First-principles data

amorphous InGaZnO4 with a low mass density of 4.75 g cm⁻³, Ga atom (bonded to 4 O; 3.70 Å from the defect) at an O vacancy holding two H (charge 0; as two H on metals; the missing O was bonded to 1 In, 1 Ga and 1 Zn; nearest metals Ga at 2.0 Å, Zn at 2.2 Å, In at 2.2 Å, Ga at 3.0 Å and Zn at 3.7 Å); HSE06 on r2SCAN geometries (remark: such values missed their lab check; a learned potential made the glass); C_Q(⁷¹Ga) -12.8 MHz